When warwickite MgGaO(BO3) is calculated with r2SCAN, the maximum directional lattice thermal conductivity at 300 K from the Boltzmann transport equation with r2SCAN is 10.36 W/m-K.